Calculations on ordered WVS0.5Te3.5 [No. 156] with r2SCAN+rVV10 yield a DOS within ~0.4 eV of EF of 0.209 states/eV per atom, a degree of spin polarisation around EF of -1.48 % and a highest spin moment of any atom of 1.177 μB. Calculations on FeCoPd4Ni5 [Cm] (+1.5% biaxial strain in the (001) plane) with hybrid DFT (HSE06) yield a DOS within ~0.4 eV of EF of 0.312 states/eV per atom, a degree of spin polarisation around EF of -32.59 % and a highest spin moment of any atom of 3.554 μB.